1. C8H10N2 (P2_1/c), at 6 GPa: TASK orientationally averaged effective hole mass (harmonic average) 1.243 m_0
2. ZnSiCl6 (R-3): evGW0@r2SCAN calculated bandgap energy 4.90 eV
3. chalcopyrite CdSiAs2 (I-42d): r2SCAN calculated bandgap energy 1.08 eV [measured: band gap 1.55 eV (chalcopyrite, at Γ)]
4. ZrPo (P63/mmc), +1% uniaxial strain along [1-100]: r2SCAN (remark: without LO-TO splitting) highest optical phonon frequency at Γ 166 cm⁻¹
5. SrMnBi2 (I-4m2), at 3 GPa: r2SCANh magnetization M 0.00 μB per atom
6. FeIr7 (Fm-3m): r2SCAN (remark: not the ground state) near-Fermi-level density of states (DOS, window half-width ≈ 0.2 eV) 0.710 states/eV per atom, spin polarization near the Fermi level -1.17 %, maximum atom-resolved spin moment 3.458 μ_B
7. Ti3VCrN5 (R3m), +2% biaxial strain in the (0001) plane: r2SCAN (remark: doubtful) strain energy per atom 12.59 meV/atom, average in-plane stress (tensile positive) 10.61 GPa
8. Nb4AlC3 (P6_3/mmc): r2SCAN near-Fermi-level density of states (DOS, window half-width ≈ 0.4 eV) 0.312 states/eV per atom
9. TeAsI (P2_1/m), +1.2% biaxial strain in the (100) plane: PBEsol+D3(BJ) calculated bandgap energy 0.87 eV
10. ordered InSe0.5S0.5 (P2/m): PET-MAD-S 1.6 (machine-learned potential) (remark: doubtful: it relaxed to a cell whose proportions differ from the given one's by over 8%) formation energy per atom -0.68 eV/atom
11. MgMoMn2B4 (Pmmm): OFR2 volume per atom 9.5 A^3/atom
12. La3Cu2O7 (I4/mmm): CHGNet 0.3.0 (machine-learned potential) Voigt–Reuss–Hill shear modulus 45.85 GPa, Young's modulus (Voigt–Reuss–Hill average) 125.1 GPa, stiffness matrix element C11 233.2 GPa, stiffness matrix element C12 104.1 GPa, stiffness matrix element C13 119.1 GPa, stiffness matrix element C33 229.6 GPa
13. TiPdNiAl (P-6m2), +2% biaxial strain in the (10-10) plane, other dimensions held: r2SCAN calculated bandgap energy 0.00 eV
14. Na8SF6 (R-3): PBEsol electron band mass 0.48 m_0
15. Sr2AgBi (Fm-3m): r2SCAN volume per atom 32.3 A^3/atom
16. TiNb2Pt4Al (R-3m), on the lattice of TiNb2Ru4Al: WC near-Fermi-level density of states (DOS, window half-width ≈ 0.2 eV) 0.724 states/eV per atom